First-principles data

With MACE-MPA-0 (machine-learned potential), we obtain for TiHfPb₂O₆ (R3, No. 146) (remark: doubtful: it relaxed to a cell whose proportions differ from the given one's by over 8%) a softest optical mode frequency at q = 0 (negative if unstable) of 72.50 cm-1.
With HSE06+D3(BJ), we obtain for AuTiCl₆ (P1̄, No. 2) (remark: doubtful) a calculated band gap Eg of 0.81 eV.
Calculations on RbCs₃As₄H₄ (P1, No. 1) with PBEsol (remark: doubtful: it relaxed to a cell whose proportions differ from the given one's by over 8%) yield a total (electronic + ionic) dielectric constant of 8.5.
Calculations on RhTa (P4/mmm, No. 123) with LDA yield a softest optical mode frequency at q = 0 (negative if unstable) of 142.8 cm-1.
With EAM (force field), we obtain for Ni₅Zr (Cmmm, No. 65) (remark: without LO-TO splitting) an ω_max(Γ) of 315 cm-1.
With PBEsol, we obtain for AlIn₂NAs₂ (I4̄m2, No. 119) an average volume per atom of 21.6 Å3/atom.
Calculations on LaYNb4Ru6 (I4/mmm) with r²SCAN+SOC yield a formation energy per atom of -0.30 eV/atom.
With HSE06, we obtain for InCuBa (P6̄m2, No. 187) a calculated band gap Eg of 0.00 eV.